{"compound": "tetragonal CuIn5", "space_group": "#140", "method": "HSE06", "remark": "doubtful: it includes the strain energy of another functional's geometry", "ΔHf [eV per atom]": 0.01}
{"compound": "SrZn2F6", "space_group": "P-31m", "method": "SevenNet-0 (machine-learned potential)", "ΔHf [eV per atom]": -2.84}